compound	symmetry	system	theory	remark	result
NbMoSi	Pnma	-	OFR2	-	mean density of states in a window of roughly ±0.4 eV centred on E_F 0.677 states/eV per atom
PdFeSe4	No. 14	-	TASK	-	mean density of states in a window of roughly ±0.4 eV centred on E_F 0.602 states/eV per atom
MgAuPd2	No. 131	uniaxial strain ε = +1.5% along [110]	rev-vdW-DF2	-	mean density of states in a window of roughly ±0.4 eV centred on E_F 0.313 states/eV per atom
Ag15Pt	No. 187	-	GGA-PBEsol	-	mean density of states in a window of roughly ±0.4 eV centred on E_F 0.306 states/eV per atom
CuPd2Sc3	No. 164	-	r²SCAN	-	mean density of states in a window of roughly ±0.4 eV centred on E_F 0.662 states/eV per atom; Voigt–Reuss–Hill shear modulus 37.94 GPa; VRH-averaged elastic modulus E 102.3 GPa; c11 166.2 GPa; c12 87.86 GPa; c13 83.07 GPa
In4Rh2YLa	No. 12	P = 1.5 GPa	optB88-vdW	-	mean density of states in a window of roughly ±0.4 eV centred on E_F 0.512 states/eV per atom
C4H9As7	P21/m	-	MS0	-	mean density of states in a window of roughly ±0.4 eV centred on E_F 0.091 states/eV per atom
PtHf3Te8	No. 164	-	TM	-	mean density of states in a window of roughly ±0.4 eV centred on E_F 0.276 states/eV per atom
GaAl3Fe12	No. 44	alternating spin-up and spin-down (010) planes	HLE17	-	mean density of states in a window of roughly ±0.4 eV centred on E_F 0.982 states/eV per atom; largest on-site spin moment 2.399 Bohr magnetons
Hf4ZrS8Te2	C2/m	-	vdW-DF	-	mean density of states in a window of roughly ±0.4 eV centred on E_F 0.174 states/eV per atom
YSc3N2	No. 194	+1.2% biaxial strain parallel to (0001)	SCAN+rVV10	-	mean density of states in a window of roughly ±0.4 eV centred on E_F 0.747 states/eV per atom
W2Ti2SSe7	No. 156	-	GFN1-xTB (tight binding)	doubtful: it relaxed to a cell whose proportions differ from the given one's by over 8%	mean density of states in a window of roughly ±0.4 eV centred on E_F 0.580 states/eV per atom
Ag3Pb2BaO6	No. 12	-	rSCAN	-	mean density of states in a window of roughly ±0.4 eV centred on E_F 0.241 states/eV per atom
Ga	R-3m	-2.25% biaxial strain in the (0001) plane	DFT-LDA	-	mean density of states in a window of roughly ±0.4 eV centred on E_F 0.255 states/eV per atom
GePbC2	No. 156	-	DFT-LDA	-	mean density of states in a window of roughly ±0.4 eV centred on E_F 0.123 states/eV per atom
AuPd4Mn	No. 2	-	GGA-PBEsol	-	mean density of states in a window of roughly ±0.4 eV centred on E_F 0.882 states/eV per atom; maximum phonon frequency at Γ (simulation cell) 213.2 cm-1; largest on-site spin moment 3.924 Bohr magnetons